{"compound": "zinc-blende BP", "system": "Feᵢ", "method": "HSE06", "d_min(Fe–B), q = +1 [Å]": 2.03, "d_min(Fe–B), q = 0 [Å]": 2.01}
{"compound": "B₄C", "space_group": "Cm, monoclinic", "system": "Feᵢ", "method": "r2SCAN", "d_min(Fe–B), q = +1 [Å]": 2.01, "d_min(Fe–B), q = 0 [Å]": 1.94, "d_min(Fe–B), q = -1 [Å]": 1.91, "d_min(Fe–B), q = -2 [Å]": 1.94}